crystal, space group, method, computed band-gap energy [eV]
Sc₂Se₂Te, No. 71, HSE, 1.45